| compound | symmetry | system | functional | remark | ⁶⁹Ga isotropic hyperfine coupling [MHz] | ⁶⁹Ga anisotropic hyperfine parameter b (A∥ = a + 2b) [MHz] |
|---|---|---|---|---|---|---|
| wurtzite GaN | P63mc | Mn on Ga's site next to Sc on Ga's site, charge 0, spin 2, about Cs symmetry, nucleus: Ga with 4 N at 1.94 to 1.95 Å, 3.13 Å from the atom with the most spin, mean of 2 alike | r2SCAN on HSE06 geometries | the isotropic part lacks core polarization; in a test radical the isotropic part was over 25% off the all-electron value | 17.0 | 0.90 |